Compound; System; Method; Remark; Result
a-Si₃N₄ surface bearing 4.3 NH₂ groups and 4.3 NH groups per nm²; reaction N-H* + B2H6 → N-B2H5* + H2, 1.16 nm² cell; optB88-vdW//r²SCAN+rVV10; "not checked against measurements; its edge-sharing tetrahedra may be unusually reactive; one patch of a glass that a learned potential made; other bonds change too; the slab has a lower form"; "reaction energy with the products still adsorbed, referenced to the separated reactants -0.92 eV; E(separated products) − E(separated reactants) -0.82 eV; desorption energy of the gaseous by-product 0.10 eV"
Si-terminated ZrSi₂(021) slab with B substituted at one Si site 0.4 Å below the surface; axes c < a < b, B relaxes off the site; rev-vdW-DF2; this method missed its lab check on pure metals; "E_subst for B replacing Si, with μ(B) = E(BH₃, gas) − (3/2)E(H₂, gas) and μ(Si) = E(solid Si) per atom 0.24 eV; segregation energy relative to the equivalent site 5.3 Å below the surface (negative if this site is favored) -0.53 eV"
CO/CoSi₂(111) (Si-terminated, Si precoverage 16.1 nm⁻²); 1.12 nm² cell; rev-vdW-DF2; -; "shortest adsorbate-to-substrate C–Si bond distance 1.85 Å; intra-adsorbate C–O bond length 1.15 Å"
amorphous InGaZnO₄ with an amorphous SiO₂ overlayer; "In atom (bonded to 4 O at 1.95 to 2.20 Å; 3.1 Å from the defect's centre; 0.7 Å into the amorphous SiO2 from the interface) at an O vacancy with added H (charge +3; 1.2 Å into the amorphous InGaZnO4 from the interface) in a stack"; PBEsol ΔSCF on HSE06 geometries; "atoms' shifts narrowly missed their lab check; one small model of the interface; includes a wider rearrangement of the stack; atoms move off their sites; the passivant doesn't stay bonded at the defect; a final state kept from drawing electrons into an empty level"; "ΔBE (In 3d, same atom, with defect minus without) 1.40 eV; In 3d ΔBE, initial-state part (with defect minus without, same atom) 1.48 eV; In 3d ΔBE, final-state part (with defect minus without, same atom) -0.08 eV"
Al vacancy on the Ca-terminated (100) surface of C15 Al₂Ca; ideal cut, lowest-energy termination; r2SCAN; "not checked against measurements; its lowest form is Ca vacancy plus Ca on Al's site; uses lower magnetic states in which it wasn't relaxed; this ideal face wouldn't be stable in equilibrium"; "Vineyard attempt frequency (along the faster of two perpendicular surface axes) 190 THz; magnitude of the saddle's imaginary frequency (along the faster of two perpendicular surface axes) 2.8 THz"
α-PbO₂-type TiO₂ with 1 Zn substituted for Ti and 1 O vacancy per 12 formula units; lowest arrangement found, stress-free, space group P1; HSE06 on r²SCAN+rVV10 geometries; "not checked against measurements; the α-PbO2-type cell's phonons weren't tested"; calculated energy band gap 4.23 eV
dissociative electron ionisation of an isolated C₅F₁₀O molecule giving neutral (CF₃)₂CFC(O)CF₂, F⁺ and 2 outgoing electrons; parent molecule: perfluoro(3-methyl-2-butanone); r²SCAN-D4//ωB97X-D3(BJ); -; 0 K thermochemical threshold energy 22.08 eV
F at the coincidence interface of Ir(111) with Al-terminated α-Al2O3(0001); substituting on the most compressed Ir site, one solute atom per 0.77 nm², matched at 3:1 surface cells, rotated by 30°, Al2O3 strained by -1.1% and -1.1%; r2SCAN; "not checked against measurements; an idealized interface, with no sites tried inside the Al2O3; the cell's two interfaces act on each other across the thin layer"; solute segregation energy, referenced to a substitutional site in bulk Ir (negative values favour segregation) -0.68 eV
short-circuited Mo(110)/Pca2_1-Hf₀.₅Zr₀.₅O₂(001)/Mo(110) heterostructure; 8 cation planes thick, ordered alloy, bcc Mo strained to fit the film, abrupt single-domain model, polarization counted from cubic fluorite, with Ta in place of all the outermost cations and 1/2 O added for each outermost cation at its top interface, polarized toward the top interface; LDA on r²SCAN+rVV10 geometries; not checked against measurements; n-type Schottky barrier shift at the top interface with respect to the stoichiometric case -0.12 eV
gas-phase formation of MoH(O)₂I and SiH₃SiH₂I from MoO₂I₂ and Si₂H₆ via ligand exchange; -; ωB97X-D3(BJ); -; "entropy of reaction at 298 K and 1 bar 25.9 J/(mol K); ΔZPE_rxn -0.2 kJ mol⁻¹"
clean (111) surface of iridium; "Si atom (in C4H10NSi; bonded to N, and to 3 Ir of the surface) of reacted SiH3(NEt2) (split into C4H10NSi (on Ir) and 3 × H (on Ir)), coverage 0.98 per nm²"; r²SCAN on r²SCAN+rVV10 geometries; other products may be lower; "atoms-in-molecules (AIM) charge on Si in the ground state 2.12 e; Bader charge on Si in the core-hole state, including the charge of the hole 1.01 e; adsorbate Bader electron gain in the core-hole state (overstates charge transfer) 1.92"
interstitially O-doped (2 3̄ 5)/(1̄ 0 1̄) asymmetric GB (104°) in the MnP-type phase of NiSi; site ranked 2 of 156 from the most stable by a learned potential, 0.79 solute atoms per nm²; r2SCAN; may depend on the cell's size; "shortest O–Si interatomic distance 1.62 Å; Voronoi cell volume of the O solute 13.4 Å³"
a-SiO₂ (4.1 OH/nm²); "reaction O-H* + Hf(NMe2)4 → O-Hf(NMe2)3* + HNMe2 (Hf(NMe2)4 = tetrakis(dimethylamido)hafnium) at a full inhibitor layer of HCOOH (bound by HCOOH + OH* → CHO2* + H2O; 4.1 per nm²), less one molecule per cell,, 1.45 nm² cell, gas at 10 Pa"; transition-state theory on r²SCAN+rVV10; "not checked against measurements; one patch of a glass that a learned potential made; the slab has a lower form; with estimated vibrations"; "E_a for desorption of the gaseous product (Arrhenius, 250 °C) 0.46 eV; log₁₀ of the Arrhenius prefactor for desorption of the gaseous reaction product, in s⁻¹, at 250 °C 16.8; log10(k_des/s⁻¹) of the gaseous product at 250 °C 12.4"
amorphous In-Ga-Zn oxide (In:Ga:Zn = 2:1:2); "O atom (bonded to 3 In; 2.91 Å from the defect) at an O vacancy holding two H (charge +2; as one H on metal and a hydroxyl; the missing O was bonded to 3 In and 1 Ga; nearest metals Ga at 1.8 Å, In at 2.3 Å, In at 2.5 Å, In at 2.5 Å and Ga at 3.6 Å)"; HSE06 on r²SCAN geometries; "such values missed their lab check; a learned potential made the glass"; ¹⁷O quadrupole coupling constant (C_Q) 5.28 MHz
gaseous ZnMe(OSiMe3); name: methyl(trimethylsiloxo)zinc; ωB97M-V//ωB97X-D3(BJ); -; ΔE for cation relaxation from the neutral equilibrium structure -0.77 eV
elemental silicon; pair made of a N substitutional and an Al substitutional (N_Si–Al_Si), charge -1, spin 1/2, about Cs symmetry, nucleus: Al with 1 N at 1.95 Å and 3 Si at 2.45 to 2.50 Å, part of the defect, 3.67 Å from the atom with the most spin; DD-PBE0 on HSE06 geometries; the isotropic part lacks core polarization; "a_iso(²⁷Al) -4.76 MHz; axial hyperfine coupling constant b of ²⁷Al with A∥ = a + 2b 0.70 MHz"